r2SCAN+SOC gives neutral Pt on the Mo site (site 3 of 5) in WMo<sub>5</sub>Ir<sub>4</sub>Pt<sub>2</sub> (Pmm2) (simulation box of 48 atoms) an average DOS within approximately ±0.4 eV of the Fermi level of 0.592 states/eV per atom. LDA predicts that a neutral Ir monovacancy (next to 7 Hf and 4 Ir) in Hf<sub>6</sub>Ir<sub>5</sub>Rh (P-1) (simulation box of 24 atoms) has an average DOS within approximately ±0.4 eV of the Fermi level of 0.505 states/eV per atom. HSEsol predicts that Ni2AuSn4 (R-3m) has an average DOS within approximately ±0.4 eV of the Fermi level of 0.285 states/eV per atom. PBEsol predicts that Nb2AuC (Cmcm) has an average DOS within approximately ±0.4 eV of the Fermi level of 0.530 states/eV per atom.